DFT results

[hybrid DFT (HSE06)] Zn2GeSiP4 (I-4): theoretical minimum direct energy gap = 2.08 eV, theoretical band gap with SOC = 1.87 eV
[RPBE] Cu2CdGeTe3Se (Cm), (010) surface (remark: relaxed again to a volume 9% larger than its try's): DFT-RPBE CO adsorption energy = -0.58 eV
[r2SCAN+rVV10] BeAl2SiN4 (Pc), (010) surface: semilocal IP = 6.25 eV, electron affinity (semilocal DFT) = 0.55 eV
[r2SCAN+rVV10] monoclinic InSbSe (Pm), (001) face: γ_surf = 0.14 J/m²